At the r²SCAN level, SrSc5Ru4 (P4/nmm, tetragonal) shows an E_f of -0.46 eV/atom.